r2SCAN+rVV10 run on monoclinic C11H18O3S2 [No. 4] finished: E_form = -0.24 eV atom⁻¹
r2SCAN+rVV10 run on tetragonal lanthanum silver telluride (La5AgTe8) [No. 82] finished: E_form = -1.66 eV atom⁻¹
DFT (r2SCAN) run on CaAgAu2Al2 [P-3m1] finished: E_form = -0.54 eV atom⁻¹
DFT (r2SCAN) run on hexagonal intermetallic CaMg5 [No. 191] finished: E_form = -0.02 eV atom⁻¹
DFT (r2SCAN) run on trigonal actinium rhodium ruthenium oxide (AcRhRuO6) [No. 149] finished: E_form = -1.80 eV atom⁻¹
r2SCAN+rVV10 run on monoclinic F8 Sb2 Zn1 [No. 12] finished: E_form = -2.52 eV atom⁻¹
DFT (r2SCAN) run on orthorhombic intermetallic VFe14Ir [No. 65] finished: E_form = -0.09 eV atom⁻¹
DFT (r2SCAN) run on tetragonal intermetallic HfTiMnRh [No. 99] finished: E_form = -0.54 eV atom⁻¹
DFT (r2SCAN) run on YNi8In3 [R3m] finished: E_form = -0.19 eV atom⁻¹
DFT (r2SCAN) run on trigonal nickel zinc phosphide (Ni10ZnP3) [No. 164] finished: E_form = -0.42 eV atom⁻¹
DFT (r2SCAN) run on orthorhombic intermetallic SrCu5Zn7 [No. 44] finished: E_form = -0.12 eV atom⁻¹
r2SCAN+rVV10 run on tetragonal At6 Fr2 Nb1 [No. 139] finished: E_form = -0.91 eV atom⁻¹
r2SCAN+rVV10 run on rhombohedral At2 Gd2 Ge1 [No. 166] finished: E_form = -1.24 eV atom⁻¹
DFT (r2SCAN) run on monoclinic hafnium zinc silicide (Hf2ZnSi) [No. 11] finished: E_form = -0.59 eV atom⁻¹
r2SCAN+rVV10 run on orthorhombic francium protactinium sulfide (Fr2Pa2S5) [No. 64] finished: E_form = -1.81 eV atom⁻¹
r2SCAN+rVV10 run on triclinic C6H9ClN2O6P2 [No. 2] finished: E_form = -0.77 eV atom⁻¹